Calculated properties

When the reaction Mo(PhEt)2 → Mo(PhEt)* + PhEt (Mo(PhEt)2 = bis(ethylbenzene)molybdenum) on OH-terminated a-WO3 (4.1 OH/nm²) as a model for tungsten native oxide (A = 1.46 nm², P = 10 Pa) is calculated with transition-state theory on r2SCAN+rVV10 (remark: this method missed its lab check on sticking probabilities; a lower path may exist; an upper limit; from a constrained structure, not a true saddle; its electronic state is in doubt; one patch of a glass that a learned potential made; with estimated vibrations), the log10 of the reaction probability per impingement at T = 250 °C is -2.5.

When the reaction [C5H7O2]* + Ru(cymene)(chd) → [C5H7O2]Ru(cymene)* + chd (Ru(cymene)(chd) = (1,3-cyclohexadiene)(p-cymene)ruthenium) at a full inhibitor layer of acetylacetone (enol) (bound by Hacac + NH2* → C5H7O2* + NH3; 3.4 per nm²), less one molecule per cell, on amorphous Si3N4 film surface with NH2 and NH site densities of 4.3 and 4.3 nm⁻², respectively (A = 1.16 nm², P = 10 Pa) is calculated with transition-state theory on r2SCAN+rVV10 (remark: not checked against measurements; from a constrained structure, not a true saddle; its edge-sharing tetrahedra may be unusually reactive; one patch of a glass that a learned potential made; the products lie above the transition state; the slab has a lower form; with estimated vibrations), the log10 of the reaction probability per impingement at T = 250 °C is -23.2.

When the reaction O-[C3H9Si]* + Hf(OiPr)4 → O-Hf(OiPr)3* + [C3H9Si]OiPr (Hf(OiPr)4 = tetraisopropoxohafnium) at a full inhibitor layer of (dimethylamino)trimethylsilane (bound by SiMe3(NMe2) + H* → SiC3H9* + C2H7N; 2.5 per nm²), less one molecule per cell, on a-HfO2 with a surface OH coverage of 6.7 per nm² (A = 1.19 nm², P = 10 Pa) is calculated with transition-state theory on rev-vdW-DF2//r2SCAN+rVV10 (remark: not checked against measurements; an upper limit; one patch of a glass that a learned potential made; with estimated vibrations), the log10 of the reaction probability per impingement at T = 250 °C is 0.0.

We ran transition-state theory on HSE06-D3(BJ)//r2SCAN+rVV10 on the reaction Mo(NMe2)3* + H2 → MoH(NMe2)2* + HNMe2 on methylated amorphous SiO2 (a model of SiOCH), with 2.8 Si-CH3 and 1.4 OH per nm², carrying the product of O-H* + Mo(NMe2)4 → O-Mo(NMe2)3* + HNMe2 (A = 1.45 nm², P = 10 Pa) (remark: not checked against measurements; one patch of a glass that a learned potential made; the reference surface isn't in its lowest form; the reference surface relaxed to a lower form; the slab may have a lower form) and found that its log10 of the reaction probability per impingement at T = 250 °C is -13.5.

We ran transition-state theory on HSE06-D3(BJ)//r2SCAN+rVV10 on the reaction C4H9S* + H2 → BuSH + H* at a full inhibitor layer of butanethiol (bound by BuSH + OH* → C4H9S* + H2O; 5.7 per nm²) on native cobalt oxide, modelled as wurtzite CoO(0001) with 5.7 bridging OH/nm² (A = 1.40 nm², P = 10 Pa) (remark: r2SCAN+rVV10 missed its lab check on layers' densities and losses; a higher saddle may lie on the way; an unconfirmed saddle; the reference surface relaxed to a lower form; the surface rearranged as it relaxed) and found that its log10 of the reaction probability per impingement at T = 250 °C is -16.0.

When the reaction RuO4 → RuO3* + O* at a full inhibitor layer of 3-hexyne (bound by hexyne → C6H9* + ½ H2; 2.8 per nm²), less one molecule per cell, on bare (100) face of TiN (A = 1.78 nm², P = 10 Pa) is calculated with transition-state theory on r2SCAN+rVV10 (remark: not checked against measurements; from a constrained structure, not a true saddle; its electronic state is in doubt; no saddle was found; with estimated vibrations), the log10 of the reaction probability per impingement at T = 250 °C is 0.0.

We ran transition-state theory on optB88-vdW//r2SCAN+rVV10 on the reaction [C4H9S]* + TiBr4 → Br* + [C4H9S]TiBr3 at a full inhibitor layer of butanethiol (bound by BuSH → C4H9S* + ½ H2; 5.7 per nm²), less one molecule per cell, on clean Ru(0001) (A = 1.57 nm², P = 10 Pa) (remark: not checked against measurements; from a constrained structure, not a true saddle; the products lie above the transition state; the top may be a constrained point on the way into the layer; with estimated vibrations) and found that its log10 of the reaction probability per impingement at T = 400 °C is -4.9.

We ran transition-state theory on optB88-vdW//r2SCAN+rVV10 on the reaction C4H9S* + H2 → BuSH + H* at a full inhibitor layer of butanethiol (bound by BuSH → C4H9S* + ½ H2; 5.9 per nm²) on bare Mo(110) (1.54 nm² cell, gas at 10 Pa) (remark: r2SCAN+rVV10 missed its lab check on layers' densities and losses; a higher saddle may lie on the way; an upper limit) and found that its log10 of the reaction probability per impingement at T = 250 °C is -15.8.